YInSe₂ in #160 / HSE06 (remark: without LO-TO splitting) / highest optical phonon frequency at Γ 199 cm⁻¹
YSc₃In₂N₆ in #156, biaxially strained by +1.5% in the (101̄0) plane / r2SCAN (remark: without LO-TO splitting) / highest optical phonon frequency at Γ 622 cm⁻¹